Calculated properties

adsorbate-free Mo(110), I atom (bonded to 3 Mo of the surface) of reacted TiI4 (split into I3Ti (on Mo) and I (on Mo)), surface coverage 0.89 nm⁻²
functional: r2SCAN ΔSCF on r2SCAN+rVV10 geometries
remark: not checked against measurements; other products may be lower
core-level I 3d5/2 binding-energy shift (relative to I bonded to Ti in gaseous titanium tetraiodide, after adding the adsorbate-free surface's work function): -1.32 eV
initial-state part of the I 3d5/2 shift (relative to I bonded to Ti in gaseous titanium tetraiodide, after adding the adsorbate-free surface's work function): 0.95 eV
final-state (screening) part of the I 3d5/2 shift (relative to I bonded to Ti in gaseous titanium tetraiodide, after adding the adsorbate-free surface's work function): -2.27 eV

adsorbate-free Co(0001), I atom (bonded to 3 Co of the surface; one of 4 alike) of reacted SiI4 (split into Si (on Co) and 4 × I (on Co)), surface coverage 1.19 nm⁻²
functional: RPBE ΔSCF on r2SCAN+rVV10 geometries
remark: not checked against measurements; other products may be lower
I 3d5/2 binding energy shift relative to I bonded to Si in gas-phase SiI₄ (work function of the adsorbate-free surface added): -2.11 eV